Within PET-MAD-S 1.6 (machine-learned potential), trigonal Pt$_3$Cd$_2$ in P$\bar{3}$m1 is found to have a formation energy of -0.2 eV per atom. Within RPA@r2SCAN, tetragonal MgNiPd$_2$ in P4/mmm is found to have a formation energy of -0.4 eV per atom. Within r2SCAN meta-GGA, rhombohedral ordered In$_{0.25}$Ga$_{0.75}$P$_{0.25}$Sb$_{0.75}$ in R3m is found to have a formation energy of -0.2 eV per atom. rhombohedral BiInSb$_2$Se$_6$ in R3m was studied in rVV10, where its formation energy equals -0.3 eV per atom.